Calculated properties

We ran DD-PBE0 on HSE06 geometries on the point defect Ag(Sn) in rutile tin(IV) oxide (charge 0, spin 1/2, about C2h symmetry, nucleus: Sn with 6 O at 2.02 to 2.07 Å, 3.21 Å from the atom with the most spin, mean of 2 alike) (remark: the isotropic part lacks core polarization) and found that its ¹¹⁹Sn isotropic hyperfine parameter is 166 MHz and its A_dip(¹¹⁹Sn) (A∥ = A_iso + 2A_dip) is -3.44 MHz.